CuInSiTe4 in I-4, (100) surface, ending in half a plane of Te over half a plane of Te and CuInSi, from the bulk band edges by r²SCAN+rVV10 -> ionization potential 5.41 eV
Se2Si in No. 14, selenium self-interstitial by r²SCAN+rVV10 with HSE06 band edges (remark: further charges may be stable) -> zero-phonon energy for electron capture at a centre of charge +1 2.74 eV, E_rel (e⁻ capture at q = +1) 0.20 eV, ⟨ħω⟩ (e⁻ capture, initial q = +1) 38 meV, HR factor S, lower limit (e⁻ capture, charge state +1) 5.2, classical electron capture barrier for charge state +1 8.06 eV, free-to-bound emission peak (radiative electron capture, initial q = +1) 2.54 eV
Fe2O9Se3 in No. 176, neutral iron monovacancy, Fe-rich by r²SCAN+U -> net magnetic moment change Δμ 4 Bohr magnetons
CMgN2 in No. 166, copper at the magnesium position, in the growth that favours it most by r²SCAN with HSE06 band edges -> defect formation energy E^f for a mid-gap Fermi level 3.33 eV
Ge3Ru2 in No. 60, aluminum at the germanium position, site 8d at 0.17 0.07 0.59, in the growth that favours it most by r²SCAN with HSE06 band edges -> defect formation energy E^f for a mid-gap Fermi level -0.08 eV
B2Ba2CaO6 in No. 12, beryllium at the boron position by r²SCAN with HSE06 band edges (remark: further charges may be stable) -> number of unpaired electrons in the 0 charge state 1, number of unpaired electrons in the -1 charge state 0.00
Al2MgO4 in No. 63, lithium at the magnesium position, in the growth that favours it most by r²SCAN with HSE06 band edges (remark: further charges may be stable) -> defect formation energy E^f for a mid-gap Fermi level -0.40 eV
tetragonal rutile O2Sn, oxygen–tin divacancy by r2SCAN (remark: the host may rearrange around v_O–v_Sn(+1); v_O–v_Sn can rearrange into a lower defect) -> metastable transition level ε(0/+) measured from the VBM 0.69 eV
In2Se4Te in No. 87, arsenic at the selenium position by r²SCAN+rVV10 with HSE06 band edges -> number of unpaired electrons in the +1 charge state 0.00, number of unpaired electrons in the 0 charge state 1, number of unpaired electrons in the -1 charge state 0.00
diamond cubic Si, substitutional aluminum impurity neighboring an iron interstitial by HSE06 -> association energy for p-type limit, EF = Ev (positive means attraction) 0.83 eV, association energy for EF = Ev + Eg/2 (positive means attraction) 0.66 eV, association energy for n-type limit, EF = Ec (positive means attraction) 0.25 eV, association energy for neutral defects (positive means attraction) 1.39 eV
As2La4O3S6(100) surface in No. 45, top layer AsS, then S, S and La by r2SCAN -> occupied surface-state energy referenced to the valence band top 0.33 eV, half the trace of the surface stress tensor (tensile positive) 0.2 N/m
monoclinic Cu2SiS3 in Cc, Si on Cu's site, site 4a at 0 0.09 0 by r²SCAN with HSE06 band edges (remark: further charges may be stable) -> 300 K emission peak width (FWHM) for capture of a VBM hole by the -1 charge state 0.42 eV
AlO4V in No. 12, vanadium monovacancy by r²SCAN with HSE06 band edges -> transition level ε(-/0) measured from the VBM 1.72 eV, transition level ε(-/0) measured down from the CBM 2.16 eV, transition level ε(2-/-) measured from the VBM 2.86 eV, transition level ε(2-/-) measured down from the CBM 1.01 eV
C13H10CdFNO5 in P-1, (-111) surface, ending in O (out of C2O2) over CHO (out of C2H5O2F), CH4OF (out of C2H5O2F), C2O (out of C2O2) and 2 C, from the bulk band edges by HSE06 -> conduction band minimum below the vacuum level 3.30 eV
B2Co2Nd(101) surface in No. 139, top layer B, then Co by r2SCAN -> WF 4.64 eV
GdTe2Tl(0001) surface in No. 166, top layer a half-occupied layer of Tl, then Te, from the bulk band edges by HSE06 -> ionization potential 3.47 eV
Nd3CuGeS7 in P63, (11-20) surface, ending in Nd over NdS by r2SCAN (remark: 4f levels left out) -> occupied surface-state energy referenced to the valence band top 0.44 eV, unoccupied surface-state position below the conduction band edge 0.54 eV, half the trace of the surface stress tensor (tensile positive) 0.3 N/m
LaV0.75Ti0.25O3 in No. 62, random solid solution by r²SCAN+U -> alloy mixing energy E_mix -10.4 meV atom⁻¹, interaction parameter Ω -0.277 eV per shared site, crystal density 6.41 g cm⁻³, excess volume over the linear Vegard interpolation between end members 0.2 %
stannite Cu2HgS4Sn, copper monovacancy, in the growth that favours it most by r²SCAN with HSE06 band edges -> E_f(q = 0, EF = E_VBM) 0.86 eV, E_f(q = -1, EF = E_VBM) 0.90 eV
GdNbO4(010) surface in No. 15, top layer 2 O, then Gd, from the bulk band edges by HSE06 -> ionization potential 8.30 eV
ruarsite (AsRuS) in No. 14, (100) face, top layer S, then Ru, from the bulk band edges by HSE06 -> ionization potential 6.62 eV
4H-CSi in No. 186, silicon on the carbon site neighboring a nitrogen interstitial by HSE06 (remark: Si_C–N_i can rearrange into a lower defect; shallow levels aren't counted) -> min. stable charge state -1 e
BRuSr in No. 129 by r²SCAN+rVV10 -> layer strain upon isolation from the bulk 0.6 %, bulk interlayer spacing 8.70 Å, shortest distance between atoms in adjacent layers 4.75 Å
β-AlCaF5 by r2SCAN -> heat of formation -4.02 eV per atom
BeNa2O4Si in No. 14, promethium at the sodium position, site 4e at 0.0 0.21 0.11 by HSE06 (remark: further charges may be stable; 4f levels left out) -> transition level ε(+/2+) measured from the VBM 5.40 eV, transition level ε(+/2+) measured down from the CBM 1.13 eV, transition level ε(0/+) measured from the VBM 6.35 eV, transition level ε(0/+) measured down from the CBM 0.18 eV
α-quartz O2Si in No. 154, arsenic at the silicon position neighboring carbon at the oxygen position by HSE06 (remark: As_Si–C_O(+1) can rearrange into a lower defect; As_Si–C_O can rearrange into a lower defect; the host may rearrange around As_Si–C_O(+2)) -> transition level ε(+/2+) measured from the VBM 0.99 eV, transition level ε(+/2+) measured down from the CBM 6.80 eV
LiRhF6 in R-3, (01-12) surface, ending in F over 2 F by r2SCAN -> μ_loc (topmost Rh atoms) 0.98 Bohr magnetons
zinc-blende AsGa in No. 216, boron at the gallium position neighboring copper at the gallium position by HSE06 -> transition level ε(-/0) measured from the VBM 0.13 eV, transition level ε(-/0) measured down from the CBM 1.22 eV, transition level ε(2-/-) measured from the VBM 0.57 eV, transition level ε(2-/-) measured down from the CBM 0.78 eV
Ca6O8Sn(100) surface in No. 225, top layer O, then Ca4O2, from the bulk band edges by r2SCAN -> ionization potential 4.86 eV
baddeleyite-type HfO2, silicon at the hafnium position neighboring tungsten at the hafnium position by HSE06 -> association energy for Fermi level at the host's own trapped hole's level (positive means attraction) 0.33 eV, association energy for EF = Ev + Eg/2 (positive means attraction) 0.75 eV, association energy for neutral defects (positive means attraction) 0.05 eV
Nd3Si2S8Br in C2/c, Br migration by the vacancy mechanism, charge: -1, path: the easiest by r²SCAN on a learned potential's paths -> migration barrier Em 1.66 eV
sillenite Bi12O20Si, neutral bismuth monovacancy, Bi-rich by r2SCAN -> E_form 5.52 eV